Calculated properties

Within RPA, on RPBE's structures, the (10-10) surface of Sc3Mg2Pd3 (space group P63/mcm) is found to have an adsorption energy of H in the RPA of -0.25 eV, an adsorption energy of CO in the RPA of -0.49 eV and an adsorption energy of H less that of CO in the RPA of 0.24 eV.
the (100) CuNi2O4 surface (space group Fd-3m, cubic) (sites: 1) was studied in RPA, on RPBE's structures, where its adsorption energy of H in the RPA equals -1.30 eV, its adsorption energy of OOH in the RPA equals 3.70 eV and its adsorption energy of H less that of OOH in the RPA equals -4.99 eV.
Within RPA, on RPBE's structures, the (110) InPdSb surface (space group P4_2/mmc, tetragonal) is found to have an adsorption energy of H in the RPA of 0.02 eV, an adsorption energy of CO in the RPA of -0.55 eV and an adsorption energy of H less that of CO in the RPA of 0.57 eV.
Within RPA, on RPBE's structures, the (111) HfPd3 surface (space group Pm-3m, cubic) (sites: 2) is found to have an adsorption energy of H in the RPA of -0.69 eV, an adsorption energy of CO in the RPA of -0.67 eV and an adsorption energy of H less that of CO in the RPA of -0.03 eV.